Calculated properties

| Crystal | Symmetry | experiment | Theory | Result |
|---|---|---|---|---|
| ZrBeSi | I41md | ZrBeSi (filled NiAs type, P63/mmc): density = 4.95 g/cm³ (X-ray diffraction) | r2SCAN | crystallographic density D$_{x}$ 4.87 g/cm^3; decomposition energy (negative if stable) -103 meV/atom; cohesive energy 5.50 eV atom⁻¹; electronic density of states at the Fermi level N(E$_{F}$) 0.06 per eV per atom |
| AgAl | P2$_{1}$3 | - | r2SCAN, from the optical spectrum | conduction-electron plasma energy 4.38 eV |
| ordered Sr$_{0.5}$Ca$_{0.5}$Sn$_{3}$ | Fm$\bar{3}$m | - | r2SCAN | magnetic moment 0.00 μ_B/atom |
| Mg3CuAl3Si2 | P-62m | - | r2SCAN | r2SCAN resistivity of a square wire of width 8 nm at 300 K 39.0 μΩ-cm |
| LiAgO | I4/mmm | - | r2SCAN+rVV10 | magnetic moment 0.00 μ_B/atom |
| K$_{2}$HfAs$_{2}$O$_{6}$ | R$\bar{3}$m | - | HSE06, on the structure from r2SCAN, of the electrons alone, at long wavelengths | HSE06-calculated refractive-index anisotropy Δn 0.252; n (HSE06) 1.809 |
| ZrCuSi2 | P4/nmm | - | r2SCAN | mean atomic volume 15.5 Å3/atom |
| BiTh$_{2}$O$_{2}$ | I4/mmm | - | r2SCAN | highest magnetic moment on any atom 0.13 μ_B; saturation magnetic polarisation J$_{s}$ 0.11 T; magnitude of the spin polarization at the Fermi level 93 %; energy by which FM order is favored over the best competing order 154.3 meV per magnetic atom |